* gold cobalt sulfide (AuCoS₂) in C2/c, #15: MACE-MPA-0 (machine-learned potential) frequency of the lowest Γ-point optical mode (negative values denote imaginary frequencies) 52.49 cm⁻¹